Simulation summary

[PET-MAD-S 1.6 (machine-learned potential)] BaHgBiH (P4/nmm, No. 129) (remark: without LO-TO splitting): highest-frequency Γ mode without LO–TO splitting = 619 1/cm
[revTPSS] YAlF₆ (Fm3̄m, No. 225), -1.5% biaxial strain in the (001) plane: computed bandgap = 7.90 eV